Crystal	System	Functional	Remark	Final-state energy with products adsorbed, relative to reactants at infinite separation [eV]
W (110), bare	reaction HfCl4 → HfCl3* + Cl* at a full inhibitor layer of 1,2-ethanedithiol (bound by ethanedithiol → C2H5S2* + ½ H2; 3.4 per nm²), less one molecule per cell,, slab cell with a surface area of 1.48 nm²	r²SCAN+rVV10	not checked against measurements	-2.27